Simulation summary

Ta2NbSb [P42/mmc], Cr substituting for Nb, 1 in 8 by r2SCAN meta-GGA -> unit-cell parameter a 5.271 Å, c 5.225 Å, doped-site bond distance d_avg, averaged over the 14 nearest neighbours 3.035 Å, relative variation of the volume per atom -1.021 %
Cu1 Pd3 Zn1 (110) [Cmcm], 7.9 Å thick film by r2SCAN meta-GGA -> mean nearest-neighbour distance 2.539 Å, extent of the slab's atomic coordinates along the surface normal 7.220 Å, shortest interatomic contact 2.449 Å
I5 Li1 Na4 [Immm] by r2SCAN meta-GGA -> average volume per atom 32.5 Å³ per atom
In4 Sb3 Se1 [I-42m], W_Sb defect (site 2 of 2), 1 in every 12 substituted by HSE06 hybrid DFT -> energy of substitution 5.04 eV
Ca1 Ga2 Pt1 Rh1 (100) [P4/nmm], 8.5 Å thick film by DFT (PBEsol) -> γ_surf 1.33 J/m2
F3 Hg1 Na1 [R3c] by DFT (PBEsol) (remark: doubtful) -> reciprocal of the direction-averaged inverse hole effective mass 2.333 m0
Ag1 Se4 Zr2 [I41/amd], Hf_Zr defect, 1 in every 8 substituted by r2SCAN meta-GGA -> mean density of states in a window of roughly ±0.4 eV centred on E_F 0.428 states/eV per atom
Cs2 H6 Na1 Sc1, slab cut parallel to the (110) plane, thickness ~9 Å, F replacing the outermost H atoms by r2SCAN meta-GGA -> calculated bandgap 3.37 eV
Ge7 Ti4 Zn1 [I-4m2], Ge_Ti^{0} defect (10-fold site), calculated in a cell of 48 atoms by r2SCAN meta-GGA -> average outward relaxation of the first-neighbor shell around the defect 0.073 Å, maximum host-atom displacement Δr_max 0.196 Å
C1 F1 Sr1 [C2/m], B_C defect, 1 in every 8 substituted by mBJ -> total spin magnetic moment of the cell 1 μ_B, largest local spin magnetic moment μ_spin 0.758 μ_B
Bi2 S1 Se2 (010) [Pnma], 4.1 Å thick film by DFT (PBEsol) -> EA 4.57 eV
BaCdBiF [P4/nmm], (100) surface, 4.6 Å film by rev-vdW-DF2 -> calculated bandgap 0.19 eV